DFT results

According to LDA, hexagonal MnGa₂Al₆ (#189) (P6̄2m ordered phase, 67% dissimilar pairs) (remark: not the ground state; doubtful: it includes the strain energy of another functional's geometry) has an E − E(P6̄2m order, 0% unlike pairs) of 99.96 meV atom⁻¹.